crystal & space group & functional & result \\
\hline
C2H2CuN3 & P-1 & r2SCAN+rVV10 & shear modulus 12.6 GPa; Young's modulus 34.2 GPa; Poisson's ratio σ 0.35; ρ$_{calc}$ 2.73 g/cc; hydrostatic bulk modulus 23.6 GPa; universal elastic anisotropy index 14 \\
Sc$_5$Hf & C2/m, no. 12 & r2SCAN & total magnetic moment per atom 0.00 μB/atom \\
Ti$_4$InBi & Cmmm, no. 65 & r2SCAN & ρλ figure of merit along the worst transport axis 22.3 ×10⁻¹⁶ Ω m² \\
Cu$_2$CdTe$_3$O$_8$Cl$_2$ & P2/c, no. 13 & r2SCAN+rVV10 & shortest Te–O bond length 1.88 Å; shortest Cu–O bond length 1.90 Å; shortest Cd–O bond length 2.31 Å; shortest Cd–Cl bond length 2.56 Å \\
Sc$_6$Sn$_2$As & P-62m, no. 189 & r2SCAN & volume per atom 22.4 Å³ per atom \\
CuGaICl$_3$ & P1, no. 1 & r2SCAN+rVV10 & average partial charge on copper by Bader partitioning 0.59 e; average partial charge on gallium by Bader partitioning 1.47 e; average partial charge on iodine by Bader partitioning -0.30 e; average partial charge on chlorine by Bader partitioning -0.59 e \\
SnTaS$_4$ & C2/m, no. 12 & r2SCAN+rVV10 & Drude plasma frequency 3.03 eV; rms band velocity at the Fermi level 4.13 ×10⁵ m/s; ρλ 25.4 ×10⁻¹⁶ Ω m²; ω$_p$,min 0.96 eV; maximum plasma energy ħω_p 3.74 eV; product of resistivity and electron mean free path along the most favourable axis 16.5 ×10⁻¹⁶ Ω m² \\
ordered Zr$_2$Sn$_{0.5}$Ge$_{0.5}$C & P-6m2, no. 187 & r2SCAN & interband imaginary permittivity ε″ at 3 eV 14; interband imaginary permittivity ε″ at 5 eV 9.6 \\